DFT results

## ligand-exchange pathway from Zn(C2H5)2 + BH3 to ZnH(C2H5) + BH2CH2CH3 in the gas phase
PW6B95-D3(BJ)//ωB97X-D3(BJ) results
remark: not checked against measurements
enthalpy change from reactants to products at 298 K: -41.0 kJ/mol